Calculated properties

La₂Ni₂O₅ in C2/c, (011) slab, outermost layer O, subsurface 2 O
functional: r2SCAN+U
outward relaxation of surface O atoms relative to the slab center: -0.11 Å

B2 YbZn in Pm-3m, (100) surface, ending in Yb over Zn and, on the other side, ending in Zn over Yb
functional: r²SCAN
surface energy averaged over both terminations: 1.18 J/m2
isotropic part of the mean tensile surface stress: 0.6 N/m

monoclinic Ga₂O₃, magnesium-carbon pair (Mg_Ga–C_O)
functional: HSE06
(0/-1) charge transition level above the VBM: 3.36 eV
(0/-1) charge transition level below the CBM: 0.82 eV
(-1/-2) charge transition level above the VBM: 3.82 eV
(-1/-2) charge transition level below the CBM: 0.36 eV

Sc₂(SeO₃)₂(SeO₄) in P2₁/c
functional: r²SCAN
calculated direct gap Eg^dir: 4.53 eV

YCoO3 in Pnma, Co on Y's site
functional: r2SCAN with HSE06 band edges
remark: further charges may be stable
N_unpaired (q = +2): 2
N_unpaired (q = +1): 5
N_unpaired (q = 0): 4
N_unpaired (q = -1): 3

Ca2CuAl in R3m
functional: r2SCAN+rVV10
V/N: 29 Å³/atom

YInI4 in C2/m
functional: r2SCAN+rVV10
shortest Y–I bond length: 2.98 Å
shortest In–I bond length: 3.42 Å

α-Al₂O₃, zinc-lanthanum pair (Zn_Al–La_Al)
functional: HSE06
remark: La_Al–Zn_Al(+3) may not be converged; the host may rearrange around La_Al–Zn_Al(+2); the host may rearrange around La_Al–Zn_Al(+3)
(+3/+2) charge transition level above the VBM: 0.04 eV
(+3/+2) charge transition level below the CBM: 8.06 eV